Q: What does HSE06 on r2SCAN geometries give for a Zn atom (bonded to 4 O; 2.90 Å from the defect) at interstitial H (charge +1; as a hydroxyl; nearest metals Zn at 2.5 Å, Ga at 2.7 Å, In at 2.8 Å, Zn at 2.9 Å and Zn at 3.0 Å) in low-density a-InGaZnO<sub>4</sub> (ρ = 5.53 g/cm³) (remark: such values missed their lab check; a learned potential made the glass)?
A: The ⁶⁷Zn quadrupole coupling constant (C_Q) is 31.3 MHz.